First-principles data

We ran HSE on a nearest-neighbor Ag(Zn)–N(O) pair in B4 ZnO (charge +3, spin 1/2, about Cs symmetry, nucleus: Zn with 3 O at 1.89 to 1.90 Å, 2.55 Å from the atom with the most spin) (remark: the isotropic part lacks core polarization) and found that its isotropic part of the zinc-67 hyperfine coupling is -2.29 MHz and its axial hyperfine parameter b(⁶⁷Zn) (where A∥ = a + 2b) is 0.57 MHz.